Within r2SCAN meta-GGA, Pd5Pt2Zn4 (C2/m) is found to have a lightness (L*) of 81, an a* of 0.00, a color parameter b* of 5 and a CIELAB chroma of 5.
CuGe4Pt3Y2 (P-4m2) was studied in r2SCAN meta-GGA, where its lightness (L*) equals 73, its a* equals 8, its color parameter b* equals 5 and its CIELAB chroma equals 9.
Y3Rh2B2N3 (I4/mmm) was studied in r2SCAN meta-GGA, where its lightness (L*) equals 64, its a* equals 3, its color parameter b* equals 1 and its CIELAB chroma equals 3.
Ag3AlBa2Sn4 (P-4m2) was studied in r2SCAN meta-GGA, where its lightness (L*) equals 75, its a* equals -2, its color parameter b* equals -3 and its CIELAB chroma equals 4.
BiPSc4Se2 (P2/m) was studied in r2SCAN meta-GGA, where its lightness (L*) equals 65, its a* equals 0.00, its color parameter b* equals 0.00 and its CIELAB chroma equals 0.00.
Within r2SCAN meta-GGA, CsGeIn (P4/nmm) is found to have a lightness (L*) of 77, an a* of 1, a color parameter b* of 4 and a CIELAB chroma of 4.
Within r2SCAN meta-GGA, Au3Bi2Pd4 (C2/m) is found to have a lightness (L*) of 79, an a* of 1, a color parameter b* of 6 and a CIELAB chroma of 6.
Al3Ca3PdSi2 (P-62m) was studied in r2SCAN meta-GGA, where its lightness (L*) equals 78, its a* equals -3, its color parameter b* equals 4 and its CIELAB chroma equals 5.
BiLa2N (P4/nmm) was studied in r2SCAN+rVV10, where its lightness (L*) equals 68, its a* equals -1, its color parameter b* equals -1 and its CIELAB chroma equals 1.
AlMgPt6 (P4/mmm) was studied in r2SCAN meta-GGA, where its lightness (L*) equals 83, its a* equals -4, its color parameter b* equals -4 and its CIELAB chroma equals 5.
B6DyNi12 (R-3m) was studied in r2SCAN meta-GGA, where its lightness (L*) equals 79, its a* equals 0.00, its color parameter b* equals 7 and its CIELAB chroma equals 7.
Within r2SCAN meta-GGA, Mg6Cu16Si7-type Ge7Hf6Ni16 is found to have a lightness (L*) of 79, an a* of 0.00, a color parameter b* of 6 and a CIELAB chroma of 6.
Al3Ba2Si2 (C2/m) was studied in r2SCAN meta-GGA, where its lightness (L*) equals 73, its a* equals 3, its color parameter b* equals -4 and its CIELAB chroma equals 5.
Within r2SCAN meta-GGA, PdSbSn (P21/c) is found to have a lightness (L*) of 81, an a* of 2, a color parameter b* of -2 and a CIELAB chroma of 2.
GaLaSi (Pmma) was studied in r2SCAN meta-GGA, where its lightness (L*) equals 77, its a* equals 3, its color parameter b* equals 8 and its CIELAB chroma equals 8.
Within r2SCAN meta-GGA, Al9Ni4Sc11 (Cmmm) is found to have a lightness (L*) of 78, an a* of 1, a color parameter b* of 1 and a CIELAB chroma of 2.
Within r2SCAN meta-GGA, InRh3Sc2 (P-3m1) is found to have a lightness (L*) of 73, an a* of 6, a color parameter b* of 9 and a CIELAB chroma of 10.
Within r2SCAN meta-GGA, InLa3Zn2 (P4/mmm) is found to have a lightness (L*) of 83, an a* of -6, a color parameter b* of 1 and a CIELAB chroma of 6.
Within r2SCAN meta-GGA, CuIn3Pt2Y3 (P-62m) is found to have a lightness (L*) of 78, an a* of -1, a color parameter b* of 4 and a CIELAB chroma of 4.
Within r2SCAN meta-GGA, Hf6PtZn5 (Immm) is found to have a lightness (L*) of 78, an a* of 0.00, a color parameter b* of 1 and a CIELAB chroma of 1.
Within r2SCAN meta-GGA, InLa3Y (Cmcm) is found to have a lightness (L*) of 85, an a* of 1, a color parameter b* of 2 and a CIELAB chroma of 3.
In2Ni3Te2 (R-3m) was studied in r2SCAN meta-GGA, where its lightness (L*) equals 76, its a* equals -2, its color parameter b* equals -4 and its CIELAB chroma equals 4.
Within r2SCAN meta-GGA, CaGa5Ir2 (Immm) is found to have a lightness (L*) of 78, an a* of -2, a color parameter b* of -1 and a CIELAB chroma of 2.
AgGe2SbTe4 (Fmm2) was studied in r2SCAN+rVV10, where its lightness (L*) equals 87, its a* equals -1, its color parameter b* equals 1 and its CIELAB chroma equals 2.
Within r2SCAN meta-GGA, Ba2Ge4PtZn3 (P-4m2) is found to have a lightness (L*) of 76, an a* of -3, a color parameter b* of -5 and a CIELAB chroma of 6.
Ca2La2Co (P4/mmm) was studied in r2SCAN meta-GGA, where its lightness (L*) equals 79, its a* equals 1, its color parameter b* equals 2 and its CIELAB chroma equals 2.
Ir2Y3Zn (P4/mmm) was studied in r2SCAN meta-GGA, where its lightness (L*) equals 74, its a* equals 4, its color parameter b* equals 12 and its CIELAB chroma equals 12.
Within r2SCAN meta-GGA, ErCuP2 (Pnma) is found to have a lightness (L*) of 72, an a* of -2, a color parameter b* of 0.00 and a CIELAB chroma of 2.
BaGe2Zn2 (I4/mmm) was studied in r2SCAN meta-GGA, where its lightness (L*) equals 77, its a* equals 2, its color parameter b* equals -3 and its CIELAB chroma equals 4.
Within r2SCAN meta-GGA, Ag4AsSe5 (I4) is found to have a lightness (L*) of 65, an a* of 2, a color parameter b* of -10 and a CIELAB chroma of 10.
PdTa3W2 (P4/mmm) was studied in r2SCAN meta-GGA, where its lightness (L*) equals 83, its a* equals -2, its color parameter b* equals 7 and its CIELAB chroma equals 7.
Sc8Ru2Al (Imm2) was studied in r2SCAN meta-GGA, where its lightness (L*) equals 77, its a* equals 0.00, its color parameter b* equals 1 and its CIELAB chroma equals 1.